hafnium oxide in Pca2_1, orthorhombic, F dopant on an O site (FO), charge 0, spin 1/2, on the O site with 3 Hf at a mean 2.10 Å, about C1 symmetry, nucleus: Hf with 7 O at 2.03 to 2.27 Å, 5.77 Å from the atom with the most spin by HSE (remark: hardly checked against measurements for such a metal; this charge is never the stable one; the electron may be partly the host's own; the orbital term is left out, and may be large; the isotropic part lacks core polarization) → ¹⁷⁷Hf A-tensor eigenvalue of smallest magnitude 13.4 MHz, ¹⁷⁷Hf principal hyperfine coupling constant (middle by magnitude) 13.8 MHz, ¹⁷⁷Hf A-tensor eigenvalue of largest magnitude 14.7 MHz